solid Os(C10H22N2)O2 (C10H22N2 has SMILES CC(C)(C)[N-]CC[N-]C(C)(C)C), molecular crystal, space group Pbcn, 4 formula units per primitive cell | rev-vdW-DF2 | average osmium–oxygen bond length: 1.754 Å | average osmium–nitrogen bond length: 1.899 Å | shortest intermolecular hydrogen–hydrogen contact distance: 2.04 Å | shortest non-bonded O...H distance between molecules: 2.52 Å | shortest non-bonded N...H distance between molecules: 2.80 Å | shortest non-bonded Os...C distance between molecules: 4.22 Å